DFT results

surface obtained by adding 10.1 N atoms per nm² to bare Mo(100), recoil ejection of N from the surface, outermost N atom with 5 N-Mo bonds to the surface, recoil along the outward surface normal, 0.79 nm² cell, 0 K; r2SCAN molecular dynamics (remark: this method missed its lab check on differences between elements' cohesive energies; from the kinematics of one elastic head-on hit from behind, so not a sputtering threshold); binary-collision lower limit on the He ion energy needed for the threshold recoil 11.2 eV; binary-collision lower limit on the Ne ion energy needed for the threshold recoil 8.03 eV; binary-collision lower limit on the Ar ion energy needed for the threshold recoil 10.1 eV; binary-collision lower limit on the Kr ion energy needed for the threshold recoil 15.8 eV; binary-collision lower limit on the Xe ion energy needed for the threshold recoil 22.3 eV; threshold incident electron energy E_th for knock-on ejection 47.4 keV
surface obtained by adding 2.8 N atoms per nm² to bare Cu(110), recoil ejection of N from the surface, T = 0 K, cell area A = 0.72 nm², outward recoil ⊥ surface, N bound to 4 substrate Cu atoms, height −0.02 Å relative to the topmost atom; r2SCAN molecular dynamics (remark: this method missed its lab check on differences between elements' cohesive energies; from the kinematics of one elastic head-on hit from behind, so not a sputtering threshold); binary-collision lower limit on the He ion energy needed for the threshold recoil 7.39 eV; binary-collision lower limit on the Ne ion energy needed for the threshold recoil 5.28 eV; binary-collision lower limit on the Ar ion energy needed for the threshold recoil 6.65 eV; binary-collision lower limit on the Kr ion energy needed for the threshold recoil 10.4 eV; binary-collision lower limit on the Xe ion energy needed for the threshold recoil 14.7 eV; threshold incident electron energy E_th for knock-on ejection 31.6 keV
TiN(100) with 3 Cl substituted for each N at 2.8 per nm², from the bare surface, recoil ejection of N from the surface, T = 0 K, cell area A = 0.71 nm², outward recoil ⊥ surface, N bound to 4 substrate Ti atoms, height −2.65 Å relative to the topmost atom; r2SCAN molecular dynamics (remark: not checked against measurements; it passes close to another atom; from the kinematics of one elastic head-on hit from behind, so not a sputtering threshold); binary-collision lower limit on the He ion energy needed for the threshold recoil 16.6 eV; binary-collision lower limit on the Ne ion energy needed for the threshold recoil 11.9 eV; binary-collision lower limit on the Ar ion energy needed for the threshold recoil 14.9 eV; binary-collision lower limit on the Kr ion energy needed for the threshold recoil 23.4 eV; binary-collision lower limit on the Xe ion energy needed for the threshold recoil 33.0 eV; threshold incident electron energy E_th for knock-on ejection 68.7 keV
initially bare Ge(100), with buckled dimers (p(2×2)), then modified (added F: 1.6 per nm²), recoil ejection of F from the surface, kick along the outward normal to the F atom, which has 1 F-Ge bond to the surface and is outermost, 1.28 nm² cell at 0 K; r2SCAN molecular dynamics (remark: this method missed its lab check on differences between elements' cohesive energies; from the kinematics of one elastic head-on hit from behind, so not a sputtering threshold); binary-collision lower limit on the He ion energy needed for the threshold recoil 8.80 eV; binary-collision lower limit on the Ne ion energy needed for the threshold recoil 5.06 eV; binary-collision lower limit on the Ar ion energy needed for the threshold recoil 5.79 eV; binary-collision lower limit on the Kr ion energy needed for the threshold recoil 8.39 eV; binary-collision lower limit on the Xe ion energy needed for the threshold recoil 11.5 eV; threshold incident electron energy E_th for knock-on ejection 42.1 keV
NH2/NH-terminated a-Si3N4, reconstructed, then dosed with HF at 3.4 nm⁻², recoil ejection of Si from the surface, kick along the outward normal to the Si atom and not to its ligands, which has 3 Si-N and 1 Si-F bonds to the surface or its ligands and lies 2.02 Å below the highest atom, 1.16 nm² cell at 0 K; r2SCAN molecular dynamics (remark: not checked against measurements; it probably has to squeeze past another atom; a learned potential made the glass; from the kinematics of one elastic head-on hit from behind, so not a sputtering threshold); binary-collision lower limit on the He ion energy needed for the threshold recoil 42.4 eV; binary-collision lower limit on the Ne ion energy needed for the threshold recoil 19.0 eV; binary-collision lower limit on the Ar ion energy needed for the threshold recoil 19.1 eV; binary-collision lower limit on the Kr ion energy needed for the threshold recoil 24.6 eV; binary-collision lower limit on the Xe ion energy needed for the threshold recoil 31.9 eV; threshold incident electron energy E_th for knock-on ejection 198 keV
initially bare cubic TaN(100), then modified (added F: 1.3 per nm²), recoil ejection of F from the surface, kick along the outward normal to the F atom, which has 1 F-Ta bond to the surface and is outermost, 0.77 nm² cell at 0 K; r2SCAN molecular dynamics (remark: not checked against measurements; the fragment may still share charge with the slab where its flight was stopped; from the kinematics of one elastic head-on hit from behind, so not a sputtering threshold); binary-collision lower limit on the He ion energy needed for the threshold recoil 10.6 eV; binary-collision lower limit on the Ne ion energy needed for the threshold recoil 6.12 eV; binary-collision lower limit on the Ar ion energy needed for the threshold recoil 7.00 eV; binary-collision lower limit on the Kr ion energy needed for the threshold recoil 10.1 eV; binary-collision lower limit on the Xe ion energy needed for the threshold recoil 13.8 eV; threshold incident electron energy E_th for knock-on ejection 50.4 keV
rearranged amorphous InGaZnO4 with OH, then modified by adding 0.9 HCl per nm², recoil ejection of Cl from the surface, outward normal impulse on an outermost chlorine atom bound to 1 surface indium atom, 1.16 nm² simulation cell at 0 K; r2SCAN molecular dynamics (remark: not checked against measurements; it probably comes clear as an ion, and the cost of making it neutral is counted; a learned potential made the glass; from the kinematics of one elastic head-on hit from behind, so not a sputtering threshold); binary-collision lower limit on the He ion energy needed for the threshold recoil 12.9 eV; binary-collision lower limit on the Ne ion energy needed for the threshold recoil 5.11 eV; binary-collision lower limit on the Ar ion energy needed for the threshold recoil 4.74 eV; binary-collision lower limit on the Kr ion energy needed for the threshold recoil 5.65 eV; binary-collision lower limit on the Xe ion energy needed for the threshold recoil 7.05 eV; threshold incident electron energy E_th for knock-on ejection 71.3 keV